dissociation of adsorbed CH3OH into adsorbed CH2OH and H on Ru(10-15); harmonic transition-state theory on optB88-vdW//rev-vdW-DF2 (remark: the same calculation in rev-vdW-DF2 missed its lab check on barriers); log10 of the rate constant of the forward reaction in s⁻¹ at 200 °C: 7.8; log10 of the rate constant of the forward reaction in s⁻¹ at 300 °C: 8.5; log10 of the rate constant of the forward reaction in s⁻¹ at 400 °C: 9.0; log10 of the site-normalized backward rate constant in s⁻¹ at unit coverages, 300 °C: 4.9; log10 of the fraction of gas-phase collisions with the surface that lead to reaction at 300 °C: 0.0